When F6GaInMn [#149] (-3% biaxial strain in the (0001) plane) is calculated with r2SCAN+rVV10, the computed electronic band gap is 2.91 eV.
When BiNi2 [#227] is calculated with HSE06, the magnetic moment is 0.32 μB per atom.